DFT results

ZrRbS2F (space group P21/m) / HSE / calculated band-gap energy: 2.62 eV
Ta2PtSe2S4 (space group C2/m) / r²SCAN+rVV10 / mean net atomic charge of Pt from Bader analysis: 0.07 e / mean net atomic charge of Ta from Bader analysis: 2.02 e / mean net atomic charge of Se from Bader analysis: -0.48 e / mean net atomic charge of S from Bader analysis: -0.78 e
AlGa8Sc2 (space group P4/mmm) / r²SCAN / color coordinate L*: 88 / a* coordinate in CIELAB color space: -1 / yellowness (b*): 1 / CIELAB chroma: 1
Zr8Rh3Cu (space group P4/mmm) / r²SCAN / bandwidth of hyperbolic dispersion: 0.00 eV / interband ε2 averaged over 800–2500 nm: 46
PtIrMg4La2 (space group Amm2) / r²SCAN / ε′(633 nm): -0.75 / ε2 at 633 nm: 20
Rh3Zr2Mg (space group P4/mmm) / r²SCAN / ε′(633 nm): -0.32 / ε2 at 633 nm: 15
Sr2Pd3PtSb4 (space group P-4m2) / r²SCAN / density: 8.33 g/cc
YSeO4Cl (space group C2/m) / r²SCAN / atomic volume: 16.0 Å³/atom
MoCaSr2O6 (space group Pmmn) / r²SCAN / electric field gradient (EFG) Vzz at strontium nuclei: -3.32 ×10²¹ V/m² / electric field gradient asymmetry η at the strontium nucleus: 0.90 / magnitude of the Sr quadrupole coupling constant: 24.5 MHz / highest ν_NQR(Sr): 3.79 MHz / electric field gradient (EFG) Vzz at calcium nuclei: 1.27 ×10²¹ V/m² / electric field gradient asymmetry η at the calcium nucleus: 0.91
AuPd2Y6 (space group Immm) / r²SCAN / color coordinate L*: 80 / a* coordinate in CIELAB color space: 0.00 / yellowness (b*): 4 / CIELAB chroma: 4
Zr2FeSi2 (space group C2/m) / r²SCAN / stiffness matrix element C44: 110 GPa / stiffness matrix element C55: 97.5 GPa / stiffness matrix element C66: 115 GPa / stiffness matrix element C15: -13.1 GPa / stiffness matrix element C25: 8.4 GPa / stiffness matrix element C35: 5.3 GPa
C8H8F4I2N2 (space group P21/c) / r²SCAN+rVV10 / effective mass of electrons at an angle of 9° to the crystallographic c axis: 5.6 m_0 / electron effective mass along b: 8.6 m_0 / me* at 9° from the (100) plane normal: 31 m_0